First-principles data

HSE06 hybrid DFT gives neutral Al on the P site (AlP) (next to 4 Al) in Al3As2GaP2 (No. 156) (32-atom cell) a theoretical widest gap near the Fermi level of 0.731 eV and a theoretical gap between filled and empty levels of 0.000 eV.
WC gives an Ag atom occupying a Ta lattice site (AgTa) in perovskite potassium metatantalate (12.5% Ag) (remark: doubtful) a theoretical widest gap near the Fermi level of 0.939 eV. When undoped KTaO3 (perovskite, Pm-3m) is measured, the band gap is 3.5 eV.
DD-RSH-CAM predicts that a Si atom occupying an Al lattice site (SiAl) (site 2 of 2) in Al4GeO10Ti (No. 38) (12.5% Si) (remark: doubtful) has a theoretical widest gap near the Fermi level of 4.125 eV.
HSE06 hybrid DFT predicts that BrCl11Cs4Rh2Tl2 (No. 6) (middle pair) has a theoretical widest gap near the Fermi level of 2.728 eV, a theoretical gap between filled and empty levels of 2.728 eV and an interaction energy of the pair (negative for attraction) of -0.003 eV.
r2SCAN+SOC predicts that a Bi atom occupying a Hg lattice site (BiHg) in CdHgSTe (No. 24) (1 in 8) has a theoretical widest gap near the Fermi level of 0.356 eV and a theoretical gap between filled and empty levels of 0.000 eV.
HSE06 hybrid DFT gives a neutral Ti vacancy defect (VTi) (next to 4 S and 2 Se) in a sheet of Hf3S4Se6Ti2 (30-atom cell) (remark: doubtful: the cell, or its vacuum, may be too small for this result) a theoretical widest gap near the Fermi level of 1.030 eV.
r2SCANh gives Cl6K3Sc (No. 148) a theoretical widest gap near the Fermi level of 5.579 eV and a theoretical gap between filled and empty levels of 5.579 eV.
GW (G₀W₀@r2SCAN) gives Al2AsB3P4 (No. 160) a theoretical widest gap near the Fermi level of 1.297 eV and a theoretical gap between filled and empty levels of 1.297 eV.
DFT-LDA predicts that an In atom occupying a Mg lattice site (InMg) (site 3 of 3) in Cd2Mg3S8Zn3 (No. 6) (1 in 6) (remark: doubtful: the moment doesn't fit the electron count, so bands are partly filled on this k-mesh) has a theoretical widest gap near the Fermi level of 1.282 eV and a theoretical gap between filled and empty levels of 0.000 eV.
DFT (PBEsol) predicts that Y6UO12 (R-3) has a theoretical widest gap near the Fermi level of 1.988 eV and a theoretical gap between filled and empty levels of 1.988 eV.
HSE06 hybrid DFT gives a neutral O vacancy (site 1 of 2) in Li2TaO3 (C2/m) (36-atom cell) a theoretical widest gap near the Fermi level of 2.631 eV and a theoretical gap between filled and empty levels of 1.325 eV.
DFT (PBEsol) predicts that a Sb atom occupying a P lattice site (SbP) in trithallium phosphate (No. 173) (1 in 4) has a theoretical widest gap near the Fermi level of 2.212 eV and a theoretical gap between filled and empty levels of 2.212 eV.